Computed values

When GeAs2Te5 (Pnma) is calculated with DFT-PBEsol, the enthalpy of formation is 0.04 eV atom⁻¹.
We ran DFT-r2SCAN on ZrSF2 (Pmma) and found that its ρ is 3.82 g/cm³, its energy relative to competing phases is 64 meV per atom and its atomization energy per atom is 5.74 eV atom⁻¹.
We ran DFT-HSE06 on CdGaON (Pca21) and found that its calculated bandgap energy is 1.67 eV.
When Y2Te3 (R-3m) is calculated with r2SCAN+rVV10, the ρ is 5.39 g/cm³, the energy relative to competing phases is 74 meV per atom and the atomization energy per atom is 4.85 eV atom⁻¹.
We ran r2SCAN+rVV10 on NbSc2Ba5O9Br2 (P4mm) (remark: the magnetic order is undecided) and found that its maximum local magnetic moment is 0.31 Bohr magnetons, its spontaneous magnetization is 0.02 T, its absolute value of the spin polarization at EF is 80 % and its energy by which FM order is favored over the best competing order is 0.0 meV per magnetic atom.
We ran r2SCAN+rVV10 on Cu2InAlTe4 (I-4) and found that its bulk modulus K is 55 GPa.
When Si8O17 (Pmm2) is calculated with DFT-r2SCAN, the ρ is 1.47 g/cm³, the energy relative to competing phases is 47 meV per atom and the atomization energy per atom is 6.28 eV atom⁻¹.
We ran DFT-HSE06 on BaBON (P21/c) and found that its calculated bandgap energy is 4.05 eV.
When Mg4Sb2O9 (P-3c1) is calculated with DFT-HSE06, the volume is 10.7 Å³/atom.
When CsRbPdGe2 (Pmma) is calculated with r2SCAN+rVV10, the enthalpy of formation is -0.25 eV atom⁻¹.
When the strontium nitride SrN2 (I4/mmm) is calculated with r2SCAN+rVV10, the modulus of rigidity (G) is 40 GPa and the E-modulus is 102 GPa.
We ran r2SCAN+D4 on the (10-1) face of titanium telluride TiTe3 (P21/m) and found that its specific surface energy is 0.20 J/m2.
We ran DFT-r2SCAN on the platinum gallium germanide Pt4Ga3Ge4 (R3m) and found that its calculated bandgap energy is 0.00 eV.
We ran r2SCAN+U on Fe2Si4O11 (P-1) and found that its modulus of rigidity (G) is 28 GPa and its E-modulus is 72 GPa.
We ran DFT-r2SCAN on the vanadium aluminum germanide VAl2Ge (I4/mmm) and found that its calculated bandgap energy is 0.00 eV.
When the neodymium ruthenium germanide NdRuGe (P4/nmm) is calculated with DFT-r2SCAN, the modulus of rigidity (G) is 45 GPa and the E-modulus is 114 GPa.